crystal	space group	system	functional	remark	result
K2Te3	Pnma, No. 62	O_Te, Wyck. 4c, x/a = 0.24, y/b = 0.25, z/c = 0.79	r²SCAN+rVV10 with HSE06 band edges	further charges may be stable	zero-phonon line energy E_ZPL for capture of an electron by the defect with charge +1 0.99 eV; Franck–Condon shift for electron capture at charge +1 0.30 eV; mean phonon energy E_ph for capture of an electron by the +1 charge state 32 meV; lower bound on the HR factor for electron capture at charge +1 9.4; classical electron capture barrier for charge state +1 0.39 eV; PL peak position for radiative electron capture by the +1 charge state 0.69 eV
BeCdSi2P4	I-4, No. 82	Li_Cd	DD-RSH-CAM	-	(-/0) CTL above the VBM 0.05 eV; (-/0) CTL below the CBM 2.04 eV